{"formula": "Mg3Ba2Sb2O2", "sg": "I4/mmm", "xc": "DFT-PBEsol", "enthalpy of formation [eV atom⁻¹]": -1.6}
{"formula": "Ni12Co3Mn", "sg": "P4/mmm", "xc": "PET-OMat-S (machine-learned potential)", "enthalpy of formation [eV atom⁻¹]": 0.0}
{"formula": "IrCuAl6", "sg": "P-6m2", "xc": "PET-OMat-S (machine-learned potential)", "enthalpy of formation [eV atom⁻¹]": -0.3}
{"formula": "Cu4ScGd", "sg": "P2_1/m", "xc": "DFT-r2SCAN", "remark": "doubtful: it includes the strain energy of another functional's geometry", "enthalpy of formation [eV atom⁻¹]": -0.2}
{"formula": "Ta3W3Ti2", "sg": "Immm", "xc": "DFT-PBEsol", "enthalpy of formation [eV atom⁻¹]": 0.0}
{"formula": "SrKSiO3F", "sg": "P-6m2", "xc": "DFT-PBEsol", "enthalpy of formation [eV atom⁻¹]": -2.7}
{"formula": "Ni4FePd4", "sg": "I4/mmm", "xc": "DFT-HSE06", "remark": "doubtful: it includes the strain energy of another functional's geometry", "enthalpy of formation [eV atom⁻¹]": -0.3}
{"formula": "Sn3TiS6Se2", "sg": "C2", "xc": "DFT-r2SCAN", "enthalpy of formation [eV atom⁻¹]": -0.7}
{"formula": "Co7GeSi6", "sg": "P4/mmm", "xc": "DFT-PBEsol", "enthalpy of formation [eV atom⁻¹]": -0.5}
{"formula": "MoTi5", "sg": "P6/mmm", "xc": "MS0", "enthalpy of formation [eV atom⁻¹]": 0.1}
{"formula": "palmierite-type V2Ba3O8", "xc": "AM05", "remark": "doubtful: it includes the strain energy of another functional's geometry", "enthalpy of formation [eV atom⁻¹]": -3.0}
{"formula": "Ca3Mn2CoRu3Sb6", "sg": "F222", "xc": "DFT-PBEsol", "remark": "doubtful", "enthalpy of formation [eV atom⁻¹]": -0.3}
{"formula": "PSb2Te4", "sg": "R-3m", "xc": "DFT (LDA)", "enthalpy of formation [eV atom⁻¹]": 0.0}
{"formula": "In2Ga2PSb3", "sg": "R-3m", "xc": "DFT-PBEsol", "enthalpy of formation [eV atom⁻¹]": 0.0}
{"formula": "HfAgBaNaS4", "sg": "P-42c", "xc": "DFT-PBEsol", "enthalpy of formation [eV atom⁻¹]": -1.3}
{"formula": "FeSiO3", "sg": "Pmma", "experiment": "FeSiO3 (phase not stated): formation enthalpy -2.394 eV/atom (298 K)", "xc": "rev-vdW-DF2", "remark": "doubtful: it relaxed to a cell whose proportions differ from the given one's by over 8%", "enthalpy of formation [eV atom⁻¹]": -2.0}